DFT results

Task: estimate the HSE06+SOC result for conduction electrons in PtAlTaO6 in P42nm, #102.
Answer: Seebeck coefficient at 900 K (doping 1e+18 per cm³) -650 μV/K, Seebeck coefficient at 900 K (doping 1e+19 per cm³) -454 μV/K, Seebeck coefficient at 900 K (doping 1e+20 per cm³) -275 μV/K and Seebeck coefficient at 900 K (doping 1e+21 per cm³) -153 μV/K

Task: estimate the HSE06+SOC result for conduction electrons in monoclinic magnesium nickel hydride.
Answer: Seebeck coefficient at 900 K (doping 1e+18 per cm³) -701 μV/K, Seebeck coefficient at 900 K (doping 1e+19 per cm³) -503 μV/K, Seebeck coefficient at 900 K (doping 1e+20 per cm³) -308 μV/K and Seebeck coefficient at 900 K (doping 1e+21 per cm³) -139 μV/K